Simulation summary

## GaAlN2 (space group Cm)
vdW-DF-cx results
theoretical minimum direct band gap: 2.926 eV